First-principles data

magnesite (MgCO3) (space group R-3c) | r2SCAN shifted to the HSE06 gap | onset of direct absorption at 1 per μm: 7.75 eV | calculated onset above band gap: 0.59 eV | onset of direct absorption at 10 per μm: 8.16 eV | direct absorption at 589 nm: 0.00 per μm | efficiency of an ideal solar cell 0.5 μm thick by direct absorption: 0.0 %
As₄Ni₂Pd₂TiZr₂ (space group Pm, no. 6) | DFT (r2SCAN) | formation energy: -0.84 eV/atom
Au₂Ga₂YZn₂ (space group R3̄m, no. 166) | DFT (r2SCAN) | states at the Fermi level: 0.33 per eV per atom
BiGeLa₄N (space group Cmcm, no. 63) | r2SCAN+rVV10 | formation energy: -1.11 eV/atom
CrGaS₃ (space group Pnma, no. 62) | DFT (r2SCAN) | distance to the next valence band of its spin: 0.03 eV
C8H18I4Si2 (space group P-1) | r2SCAN+rVV10 | electron density of states mass: 1.6 m_e | effective density of conduction states at 300 K: 5.1e+19 per cm³ | distance to the next conduction band: 0.63 eV | hole mass: 1.3 m_e | hole density of states mass: 1.4 m_e | effective density of valence states at 300 K: 4.2e+19 per cm³
C₃H₁₄N₂O₁₁S₂U (space group P2/c, no. 13) | r2SCAN+rVV10 | electron density of states mass: 44 m_e | effective density of conduction states at 300 K: 7.4e+21 per cm³ | distance to the next conduction band: 0.00 eV | hole mass: 8.2 m_e | hole density of states mass: 8.2 m_e | effective density of valence states at 300 K: 5.9e+20 per cm³
CeClO₄V (space group C2/m, no. 12) | DFT (r2SCAN) | nearest neighbours (V–O): 1.68 Å | nearest neighbours (Ce–O): 2.23 Å | nearest neighbours (Ce–Cl): 2.79 Å
Ag₄Ga₂Sc₃ (space group C2/m, no. 12) | DFT (r2SCAN) | states at the Fermi level per eV per atom of its element (Sc 3d): 1.04 | states at the Fermi level per eV per atom of its element (Ag 4d): 0.077 | states at the Fermi level per eV per atom of its element (Ga 4s): 0.024 | states at the Fermi level per eV per atom of its element (Ga 4p): 0.50
C₅Ca₄Co₂Cr (space group C2/m, no. 12) | DFT (r2SCAN) | formation energy: -0.09 eV/atom
FO₄TeY (space group C2/m, no. 12) | r2SCAN shifted to the HSE06 gap | refractive index at 589 nm (along b): 1.70 | refractive index at 589 nm (at 28° from a): 1.79 | refractive index at 589 nm (at 45° from c): 1.80
Ag₂BaSeSiTe₃ (space group Cm, no. 8) | r2SCAN+rVV10 shifted to the HSE06 gap | refractive index at 589 nm (at 12° from a): 2.94 | refractive index at 589 nm (at 51° from c): 3.29 | refractive index at 589 nm (along b): 3.34